PBEsol ΔSCF on r²SCAN+rVV10 geometries predicts that a surface Zr atom (bonded to 6 O; 1.9 Å below the adsorbate-free surface's top heavy atom) beside the adsorbed product of the step O-H* + (O)2Zr(NMe2)2* → (O)3Zr(NMe2)* + HNMe2 (earlier: Zr(NMe2)4 binds at O-H and loses NMe2 as HNMe2, then the grafted group loses NMe2 as HNMe2 to another O-H) on hydroxylated monoclinic ZrO2 (-111) facet with 4.5 μ-OH groups per nm² (θ = 0.75 nm⁻²) (remark: its lab check passed, but had no case like this; its calibration, in a metal, may not carry over; the product may have lower forms; less sure for a transition metal in a compound) has a core-level Zr 3d5/2 binding energy (from the vacuum level of the adsorbate-free surface, calibrated to one measured line) of 185.73 eV.

r²SCAN ΔSCF on r²SCAN+rVV10 geometries predicts that a Zr atom (in C7H11NZr; bonded to N and 5 C, and to 3 O of the surface) of the adsorbed product of the step O-H* + O-Zr(C5H5)(NMe2)2* → (O)2Zr(C5H5)(NMe2)* + HNMe2 (earlier: ZrCp(NMe2)3 binds at O-H and loses NMe2 as HNMe2) on hydroxylated hexagonal La2O3(0001) (10.0 OH/nm²) (θ = 0.83 nm⁻²) (remark: its lab check passed, but had no case like this; one of several forms of this termination; the surface is metastable, as it has a lower form; its calibration, in a metal, may not carry over; the product may have lower forms; a little less sure, as it converged slowly; less sure for a transition metal in a compound) has a core-level Zr 3d5/2 binding energy (from the vacuum level of the adsorbate-free surface, calibrated to one measured line) of 184.21 eV.